1. Pb2BiTaO6 [No. 25]: r2SCAN (remark: doubtful: it includes the strain energy of another functional's geometry) E_form -1.9 eV per atom